First-principles data

Compound, Space group, Functional, Remark, ΔH_mix relative to SnHgS2 (P-3m1) and SnCdS2 (P-3m1) [meV/atom]
trigonal HgCd3Sn4S8, P-3m1, PBEsol, doubtful: the cell and its end members may not have kept one structure, 185.7